First-principles data

Calculations on the recoil ejection of Al from the surface of bare α-Al2O3(0001) (single trajectory, Al bonded to 6 O atoms of the slab and 1.01 Å lower than the highest atom, given 25.2 eV of kinetic energy along the outward normal, 1.37 nm² supercell, T = 0 K) with r²SCAN molecular dynamics yield a force pulling the Al back (at 34.21 fs) of 2.64 eV/Å, a force pulling the Al back (at 40.36 fs) of 2.77 eV/Å, a force pulling the Al back (at 48.51 fs) of 2.53 eV/Å, a force pulling the Al back (at 56.12 fs) of 2.12 eV/Å, a force pulling the Al back (at 66.42 fs) of 1.64 eV/Å and a force pulling the Al back (at 78.17 fs) of 1.06 eV/Å.